Calculated properties

When MoO(C2H5)Cl2/Mo(110) is calculated with rev-vdW-DF2, the net Bader charge on the adsorbate is -1.92 e, the work function change on adsorption (one adsorbate per 1.12 nm²) is -0.77 eV and the highest harmonic wavenumber of the adsorbate is 3041 cm-1.
We ran r²SCAN+rVV10 on Zr(NMe2)4 adsorbed on Ru(0001), with a full layer of H in fcc hollows (intact molecule, surface coverage 0.99 nm^-2) (remark: partly dissociated, with a bond stretched by over 18%; a bond of the surface opens) and found that its net Bader charge on the adsorbate is 0.40 e and its work function change on adsorption is -1.35 eV.
We ran r²SCAN+rVV10 on CF3 on Ir(111) precovered with 0.25 ML O in fcc sites, (2×2) cell (intact molecule, surface coverage 0.98 nm^-2) (remark: a bond of the surface opens) and found that its net Bader charge on the adsorbate is 0.54 e, its work function change on adsorption is 0.29 eV and its magnitude of the adsorbate's Hirshfeld spin moment is 0.00 μB.
When SiH2(NHtBu)2 adsorbed on amorphous SiO2 with 4.1 Si-CH3 per nm² (intact molecule, surface coverage 0.69 nm^-2) is calculated with r²SCAN+rVV10 (remark: one small patch, and a learned potential made the glass), the net Bader charge on the adsorbate is 0.01 e and the vacuum level shift on adsorption is 0.19 eV.